Relaxed structures from a DFT study of N2H4 adsorbed on Ir(111) precovered with 7.8 F per nm²

They can include metastable forms and reference structures, such as a clean host or a free molecule. Learned potentials proposed many of the starting structures, and made any amorphous part.

A slab (F8H4Ir96N2), relaxed in rev-vdW-DF2 with the first 64 atoms held:
110
Lattice="10.9144 0 0 -5.4572 9.4522 0 0 0 27.5" pbc="T T F"
Ir 1.364 0.788 6
Ir 4.093 0.788 6
Ir 6.822 0.788 6
Ir 9.55 0.788 6
Ir 0 3.151 6
Ir 2.729 3.151 6
Ir 5.457 3.151 6
Ir 8.186 3.151 6
Ir -1.364 5.514 6
Ir 1.364 5.514 6
Ir 4.093 5.514 6
Ir 6.822 5.514 6
Ir -2.729 7.877 6
Ir 0 7.877 6
Ir 2.729 7.877 6
Ir 5.457 7.877 6
Ir 0 0 8.228
Ir 2.729 0 8.228
Ir 5.457 0 8.228
Ir 8.186 0 8.228
Ir -1.364 2.363 8.228
Ir 1.364 2.363 8.228
Ir 4.093 2.363 8.228
Ir 6.822 2.363 8.228
Ir -2.729 4.726 8.228
Ir 0 4.726 8.228
Ir 2.729 4.726 8.228
Ir 5.457 4.726 8.228
Ir -4.093 7.089 8.228
Ir -1.364 7.089 8.228
Ir 1.364 7.089 8.228
Ir 4.093 7.089 8.228
Ir 0 1.575 10.456
Ir 2.729 1.575 10.456
Ir 5.457 1.575 10.456
Ir 8.186 1.575 10.456
Ir -1.364 3.938 10.456
Ir 1.364 3.938 10.456
Ir 4.093 3.938 10.456
Ir 6.822 3.938 10.456
Ir -2.729 6.301 10.456
Ir 0 6.301 10.456
Ir 2.729 6.301 10.456
Ir 5.457 6.301 10.456
Ir -4.093 8.665 10.456
Ir -1.364 8.665 10.456
Ir 1.364 8.665 10.456
Ir 4.093 8.665 10.456
Ir 1.364 0.788 12.684
Ir 4.093 0.788 12.684
Ir 6.822 0.788 12.684
Ir 9.55 0.788 12.684
Ir 0 3.151 12.684
Ir 2.729 3.151 12.684
Ir 5.457 3.151 12.684
Ir 8.186 3.151 12.684
Ir -1.364 5.514 12.684
Ir 1.364 5.514 12.684
Ir 4.093 5.514 12.684
Ir 6.822 5.514 12.684
Ir -2.729 7.877 12.684
Ir 0 7.877 12.684
Ir 2.729 7.877 12.684
Ir 5.457 7.877 12.684
Ir 0.004 0.009 14.864
Ir 2.746 0.011 14.92
Ir 8.178 0.005 14.912
Ir -1.364 2.377 14.924
Ir 1.39 2.374 14.936
Ir 6.833 2.353 14.947
Ir 2.737 4.711 14.943
Ir 5.466 4.694 14.936
Ir 8.194 4.704 14.932
Ir -4.081 7.077 14.861
Ir -1.341 7.081 14.924
Ir 1.36 7.099 14.924
Ir 4.09 7.078 14.862
Ir -0.012 9.445 14.9
Ir 4.102 2.363 14.955
Ir 0.015 4.725 14.963
Ir 0.022 1.514 17.045
Ir -2.78 6.317 17.04
Ir -4.13 8.639 17.048
Ir 2.728 1.546 17.117
Ir 5.484 1.54 17.092
Ir 8.259 1.546 17.097
Ir -1.356 3.943 17.108
Ir 1.38 3.932 17.114
Ir 6.828 3.946 17.124
Ir 4.115 3.96 17.119
Ir 0.024 6.32 17.108
Ir 2.777 6.342 17.052
Ir 5.463 6.336 17.055
Ir -1.415 8.624 17.084
Ir 4.133 8.634 17.053
Ir 1.391 8.678 17.134
F 1.386 3.923 19.027
F -1.353 3.967 19.023
F 4.136 3.962 19.048
N 5.721 1.055 19.122
F 2.828 1.519 19.063
F 8.367 1.478 19.086
F 6.812 3.817 19.066
F 0.136 6.425 19.054
F -1.517 8.553 19.066
N 0.985 9.223 19.158
H 4.779 0.942 19.546
H 6.293 1.792 19.576
H 0.371 8.497 19.575
H 1.871 9.388 19.66
